Compound & Space group & System & Functional & Remark & Result \\
\hline
TiTa2Ge2 & P4/mbm & (100) surface, 13.4 Å film & r²SCAN+SOC & - & DOS within ~0.2 eV of EF 0.558 states/eV per atom \\
BaZrN₂(1 0 0) surface & P4/nmm, tetragonal & 6.2 Å thick film & DFT (LDA) & - & E_vac − E_CBM 1.9 eV \\
In₃Al₂As₄Sb(0 1 0) surface & Imm2, orthorhombic & 6.4 Å thick film & HSEsol+SOC & - & theoretical minimum direct band gap 1.027 eV \\
La₂Au₄AgGa₃ & C222, orthorhombic & Co-for-Au substitution (site 2 of 3), 1-in-12 replacement & MACE-MPA-0 (machine-learned potential) & - & substitution energy 0.7 eV \\
Ir4PtAl5 & P4/mmm & (110) surface, 6.2 Å film & DFT (LDA) & - & DOS within ~0.2 eV of EF 0.574 states/eV per atom \\
VAu₃ & P4/nmm, tetragonal & - & DFT-PBEsol & - & volume 16 Å³ per atom \\
famatinite Cu₃SbS₄ & I4̄2m, tetragonal & Ta-for-Sb substitution, 1-in-4 replacement & DFT-PBEsol & - & substitution energy -2.2 eV \\
CaZnO₂ & Pnma, orthorhombic & neutral O vacancy (5-fold site), relative to the pure elements, supercell of 32 atoms & DFT-HSE06 & doubtful: it includes the strain energy of another functional's geometry & formation energy 4.3 eV \\
IrNiSi₄(112̄0) surface & R3̄m, rhombohedral & 7.8 Å thick film & DFT-PBEsol & - & E_surf 1.5 J m-2 \\
Ga₆Ge₅ & R3̄c, rhombohedral & neutral Ge-on-Ga antisite defect, 44-atom simulation cell & DFT-r2SCAN & - & mean radial shift ⟨Δr⟩ of the defect's first neighbours (negative if inward) 0.020 Å; max. displacement of host atoms 0.136 Å \\
HgZn₃S₄ & Pm, monoclinic & neutral S self-interstitial, relative to the pure elements, supercell of 32 atoms & r²SCAN+rVV10 & - & formation energy 1.8 eV \\
TaMo₃(1 1 0) surface & Fm3̄m, cubic & 11.2 Å thick film & DFT-r2SCAN & - & E_surf 3.0 J m-2 \\
LaRhPdSi₂(1 0 0) surface & I4̄m2, tetragonal & 8.3 Å thick film & DFT-HSE06 & - & vacuum work function 4.0 eV \\
Sc₄InAl₂N₇ & Cm, monoclinic & neutral In-on-Al antisite defect (site 2 of 2), relative to the pure elements, supercell of 42 atoms & DFT-PBEsol & - & formation energy 3.1 eV \\
Ti₃Nb₃C₂ & Pmm2, orthorhombic & - & DFT-HSE06 & doubtful: it includes the strain energy of another functional's geometry & formation energy from the elements -0.5 eV atom⁻¹ \\
ZrNbW₂N₄(112̄0) surface & P6̄m2, hexagonal & 7.3 Å thick film & DFT-PBEsol & - & DOS within ~0.2 eV of EF 0.533 states/eV per atom \\
Hf₂NiAsP(101̄0) surface & P6₃/mmc, hexagonal & 13.0 Å thick film & DFT-PBEsol & - & vacuum work function 3.9 eV \\
NbSiSe & P4/nmm, tetragonal & neutral Se vacancy, relative to the pure elements, supercell of 48 atoms & rVV10 & - & formation energy 2.8 eV \\
Zn₄SeSTe₂ & I4̄, tetragonal & - & DFT-HSE06 & - & formation energy from the elements -0.7 eV atom⁻¹ \\
Ti₄C₂PSe & P6̄m2, hexagonal & - & DFT (LDA) & - & DOS within ~0.4 eV of EF 0.445 states/eV per atom \\
chalcopyrite cadmium germanium phosphide & I4̄2d, tetragonal & Ni-for-Ge substitution, 1-in-8 replacement & DFT (LDA) & doubtful: it includes the strain energy of another functional's geometry & substitution energy 1.3 eV \\
Hf4ZrS4Se6 & - & Sb substituting for Se (site 4 of 6) in a sheet, 16.7% Sb & DFT-HSE06 & - & theoretical ε(lowest unoccupied) − ε(highest occupied) 0.000 eV \\
Zr₃IrRh₂Zn₃(101̄0) surface & P6̄2m, hexagonal & 12.6 Å thick film & DFT-PBEsol & - & theoretical band gap 0.0 eV \\
lead polonide & Fm3̄m, cubic & - & DFT-HSE06 & doubtful: it includes the strain energy of another functional's geometry & formation energy from the elements -0.4 eV atom⁻¹ \\